First-principles data

hafnium(IV) oxide (Pca21), oxygen divacancy (V_O–V_O), charge +1, spin 1/2, on the O site with 3 Hf at a mean 2.10 Å and the O site with 4 Hf at a mean 2.18 Å, about C1 symmetry, nucleus: Hf with 6 O at 2.04 to 2.22 Å, 6.5 Å from the atom with the most spin / DFT-HSE06 (remark: hardly checked against measurements for such a metal; the electron may be partly the host's own; the orbital term is left out, and may be large; the isotropic part lacks core polarization) / principal ¹⁷⁷Hf hyperfine value (smallest in size) 41.7 MHz / principal ¹⁷⁷Hf hyperfine value (middle in size) 44.7 MHz / principal ¹⁷⁷Hf hyperfine value (largest in size) 59.4 MHz